Q: What does PBE0-D3(BJ)/SMD//B3LYP-D4 give for aqueous-phase scission of the tantalum–oxygen bond in TaO(OH)2-OTaO(OH)2 (a molecular model for Ta2O5) by the Cl⁻ ion (3 further explicit waters, etchant at 1 mol/L, a path on which the metal first binds the new group) (remark: this method missed its lab check; the metal has fewer neighbors than in many solids, so may react far more easily than its film; the metal may hold too few waters; ωB97M-V's barriers on metals are below measured ones; forms with a further bridge, which can be much lower, were left out)?
A: The Gibbs free energy barrier at 25 °C (largest rise from the reactants or any preceding minimum, including off-path minima) is 56.7 kJ/mol and the log10 of the per-bond transition state theory rate in s⁻¹ at 25 °C in 1 M etchant is 2.9.

Q: What does PBE0-D3(BJ)/SMD//B3LYP-D4 give for neutral Si–N hydrolysis of Si(NH2)2F-NHSiH3 (Si3N4 cluster model) in water (2 further explicit waters, in pure water, associative path) (remark: this method missed its lab check; ωB97M-V's Si-N barriers are far below those from measured etch rates)?
A: The Gibbs free energy barrier at 25 °C (largest rise from the reactants or any preceding minimum) is 59.1 kJ/mol and the log10 of the Eyring rate constant per bond (s⁻¹) in pure water at 25 °C is 2.4.

Q: What does LC-ωPBE-D3(BJ)/SMD//B3LYP-D4 give for aqueous Ge-Si scission with HF2⁻ as the etching species (GeH2(OH)-SiH3 cluster for SiGe) (3 further explicit waters, etchant at 1 mol/L, direct path with no adduct) (remark: this method missed its lab check; ωB97M-V's barriers for Ge and SiGe are far above those from measured etch rates)?
A: The Gibbs free energy barrier at 25 °C (largest rise from the reactants or any preceding minimum) is 161.1 kJ/mol and the log10 of the per-bond transition state theory rate in s⁻¹ at 25 °C in 1 M etchant is -15.4.

Q: What does PBE0-D3(BJ)/SMD//B3LYP-D4 give for the aqueous cleavage of the Si-Si bond of Si(SiH3)2(OH)-SiH3 (a cluster model of silicon) by OH⁻ (1 further explicit water, etchant at 1 mol/L, associative path) (remark: this method missed its lab check; with so few waters the separated reactants lie too high, so the etchant seems too reactive)?
A: The Gibbs free energy barrier at 25 °C (largest rise from the reactants or any preceding minimum) is 63.8 kJ/mol and the log10 of the per-bond transition state theory rate in s⁻¹ at 25 °C in 1 M etchant is 1.6.

Q: What does DLPNO-CCSD(T)/CBS//B3LYP-D4 plus ωB97M-V/SMD solvation give for the aqueous cleavage of the Si-N bond of Si(NH2)3-NH2 (a cluster model of silicon nitride) by NH2OH (by its O) (3 further explicit waters, etchant at 1 mol/L, an alternative to the lowest path found, associative path) (remark: this method missed its lab check; ωB97M-V's Si-N barriers are far below those from measured etch rates)?
A: The Gibbs free energy barrier at 25 °C (largest rise from the reactants or any preceding minimum) is 73.3 kJ/mol.

Q: What does ωB97M-V/SMD//B3LYP-D4 give for aqueous-phase scission of the titanium–oxygen bond in TiF3-OTi(OH)3 (a molecular model for TiO2) by the F⁻ ion (3 further explicit waters, etchant at 1 mol/L, a path on which the metal first binds the new group) (remark: this method missed its lab check; the metal has fewer neighbors than in many solids, so may react far more easily than its film; the metal may hold too few waters; ωB97M-V's barriers on metals are below measured ones; forms with a further bridge, which can be much lower, were left out)?
A: The Gibbs free energy barrier at 25 °C (largest rise from the reactants or any preceding minimum) is 51.0 kJ/mol and the log10 of the per-bond transition state theory rate in s⁻¹ at 25 °C in 1 M etchant is 3.9.

Task: estimate the r2SCAN-D4/SMD//B3LYP-D4 result for Si-C bond breaking by HF2⁻ in the water-solvated Si(OH)F2-CH3 cluster model of a low-permittivity organosilicate (3 further explicit waters, etchant at 1 mol/L, associative path) (remark: this method missed its lab check; B3LYP-D4 and ωB97M-V disagree, so the saddle may be misplaced).
Answer: Gibbs free energy barrier at 25 °C (largest rise from the reactants or any preceding minimum) 108.0 kJ/mol and log10 of the per-bond transition state theory rate in s⁻¹ at 25 °C in 1 M etchant -6.1

Task: estimate the r2SCAN-D4/SMD//B3LYP-D4 result for the aqueous cleavage of the Si-O bond of Si(CH3)(OH)2-OSiH3 (a cluster model of a low-k organosilicate) by two HF (3 further explicit waters, etchant at 1 mol/L, its parts already together, an alternative to the lowest path found, associative path) (remark: this method missed its lab check).
Answer: Gibbs free energy barrier at 25 °C (largest rise from the reactants or any preceding minimum) 67.8 kJ/mol